Simulation summary

Hf-Ag compound HfAg (P4/nmm), (001) surface plane, 6.5 Å film by GAM => surface energy 3.35 J/m²
In<sub>2</sub>Ga<sub>6</sub>As<sub>3</sub>PSb<sub>4</sub> (Fmm2) by PET-OMat-S (machine-learned potential) => volume 27.9 Å³ per atom